We ran hybrid DFT (HSE06) on tetragonal Co2LaB2 in I4/mmm ((001)-plane biaxial strain: -3%, cell clamped out of plane) and found that its minimum optical phonon frequency ω_min at the Γ point (imaginary modes negative) is 133.4 cm⁻¹.